Calculations on Ni segregated at the Σ5 (210)[001] symmetric tilt grain boundary in fcc Ag (one solute atom per 0.75 nm²) with r²SCAN (remark: this method missed its lab check) yield a segregation energy from a substitutional site in bulk Ag (negative if bound) (most stable site) of -0.29 eV.